Simulation summary

r²SCAN+rVV10 predicts that Rb2CuBr2Cl2 (#64) has a me* of 4.90 m_e.